DFT results

Crystal; Space group; Theory; Result
Au6Zn8Ge; R-3; DFT (r2SCAN); "first-neighbor distance r(Au–Zn) 2.55 Å; first-neighbor distance r(Au–Ge) 2.67 Å"
LaTiF7; P21/c; DFT (r2SCAN); "first-neighbor distance r(Ti–F) 1.86 Å; first-neighbor distance r(La–F) 2.32 Å"
Mn2BiTe; P-6m2; DFT (r2SCAN); "first-neighbor distance r(Mn–Te) 2.88 Å; first-neighbor distance r(Mn–Bi) 2.94 Å"
FeCoPt; Imm2; DFT (r2SCAN); "first-neighbor distance r(Fe–Co) 2.44 Å; first-neighbor distance r(Fe–Pt) 2.62 Å"
SrTcH9; P63/mmc; DFT (r2SCAN); "first-neighbor distance r(Tc–H) 1.64 Å; first-neighbor distance r(Sr–H) 2.62 Å"
ScRhIn5; P4/mmm; DFT (r2SCAN); "first-neighbor distance r(Rh–In) 2.73 Å; smallest indium–indium separation d_min 2.99 Å; first-neighbor distance r(Sc–In) 3.14 Å"
BaSrScO4; I4mm; DFT (r2SCAN); "first-neighbor distance r(Sc–O) 2.06 Å; first-neighbor distance r(Ba–O) 2.51 Å; first-neighbor distance r(Sr–O) 2.56 Å"
C16H13ClN2O3; Cc; r²SCAN+rVV10; first-neighbor distance r(C–Cl) 1.73 Å
Co8Pt; I4/mmm; DFT (r2SCAN); "smallest cobalt–cobalt separation d_min 2.44 Å; first-neighbor distance r(Co–Pt) 2.57 Å"
NiRuZnAl; Pmmm; DFT (r2SCAN); "first-neighbor distance r(Ni–Zn) 2.52 Å; first-neighbor distance r(Ru–Al) 2.52 Å"
PrDyS3; Pnma; DFT (r2SCAN); "first-neighbor distance r(Dy–S) 2.75 Å; first-neighbor distance r(Pr–S) 2.85 Å"
CaSe2O5; C2/c; DFT (r2SCAN); "first-neighbor distance r(Se–O) 1.66 Å; first-neighbor distance r(Ca–O) 2.31 Å"
Ta2Mn3Sn; P63/mmc; DFT (r2SCAN); "smallest manganese–manganese separation d_min 2.39 Å; first-neighbor distance r(Mn–Sn) 2.63 Å; first-neighbor distance r(Ta–Mn) 2.98 Å"
CaBeNbN3; P21/m; DFT (r2SCAN); "first-neighbor distance r(Be–N) 1.69 Å; first-neighbor distance r(Nb–N) 2.05 Å; first-neighbor distance r(Ca–N) 2.44 Å"
Sr2CaGa; P4/mmm; DFT (r2SCAN); "first-neighbor distance r(Sr–Ga) 3.34 Å; smallest calcium–calcium separation d_min 3.95 Å"
Ba2Ag2Au; C2/m; DFT (r2SCAN); "smallest silver–silver separation d_min 2.75 Å; first-neighbor distance r(Ag–Au) 2.81 Å; first-neighbor distance r(Ba–Au) 3.39 Å; first-neighbor distance r(Ba–Ag) 3.42 Å"
Na2IrH2F8; C2/m; DFT (r2SCAN); "first-neighbor distance r(H–F) 0.96 Å; first-neighbor distance r(Ir–F) 1.92 Å; first-neighbor distance r(Na–F) 2.35 Å"
MgNiP; P-62m; DFT (r2SCAN); "first-neighbor distance r(Ni–P) 2.37 Å; first-neighbor distance r(Mg–P) 2.58 Å"
BaIrSn2; Cmcm; DFT (r2SCAN); "first-neighbor distance r(Ir–Sn) 2.74 Å; first-neighbor distance r(Ba–Ir) 3.43 Å"
Y10Si3Se7; C2/m; DFT (r2SCAN); "first-neighbor distance r(Y–Si) 2.80 Å; first-neighbor distance r(Y–Se) 2.89 Å"
Na2NpSnSe4; P2/m; r²SCAN+rVV10; "first-neighbor distance r(Np–Se) 2.79 Å; first-neighbor distance r(Sn–Se) 2.95 Å; first-neighbor distance r(Na–Se) 2.98 Å"
Ra3CdSi2O8; P-3m1; DFT (r2SCAN); "first-neighbor distance r(Si–O) 1.60 Å; first-neighbor distance r(Cd–O) 2.32 Å; first-neighbor distance r(Ra–O) 2.59 Å"
Rh3Ir4Pt2; C2/m; DFT (r2SCAN); "smallest iridium–iridium separation d_min 2.65 Å; first-neighbor distance r(Rh–Ir) 2.65 Å; first-neighbor distance r(Rh–Pt) 2.71 Å"
Fe3(O2)4(PO4)2; C2/m; r²SCAN+U; "smallest oxygen–oxygen separation d_min 1.26 Å; first-neighbor distance r(P–O) 1.52 Å; first-neighbor distance r(Fe–O) 1.89 Å"